DFT results

monoclinic Co2S3O8 in C2/c was studied in PBE+U, where its magnetic moment equals 0.0 μB per atom.
Within PBE+U, orthorhombic FeSrF4 in Cmc2_1 is found to have a magnetic moment of 0.0 μB per atom.
rhombohedral Cu2Ni2Co in R3m ((0001)-plane biaxial strain: +0.75%) was studied in DFT-r2SCAN, where its magnetic moment equals 0.6 μB per atom.
HfZrCo6B in P4mm was studied in DFT-PBE, where its magnetic moment equals 0.3 μB per atom.
Within DFT-PBEsol, cubic CoTi in Pm-3m ((001)-plane biaxial strain: -1.5%) is found to have a magnetic moment of 0.3 μB per atom.
hexagonal VSSe in P-6m2 (in the MoSSe lattice) was studied in DFT-r2SCAN, where its magnetic moment equals 0.3 μB per atom.